DFT results

Q: What does hybrid DFT (HSE06) give for an O vacancy near the interface of orthorhombic Hf0.5Zr0.5O2(100) on amorphous SiO2 (2.1 Å into the amorphous SiO2 from interface 2, at a site bonded to 2 Si) (remark: one site in one model; not converged with the cell's size; this method missed its lab check)?
A: The (+2/0) charge transition level above the VBM of orthorhombic Hf0.5Zr0.5O2 is 1.46 eV, the transition level below conduction band of orthorhombic Hf0.5Zr0.5O2 (+2/0) is 4.10 eV, the +2/0 trap level above the valence band edge of amorphous SiO2 is 1.97 eV and the trap depth below the conduction band of amorphous SiO2, +2/0 transition is 5.50 eV.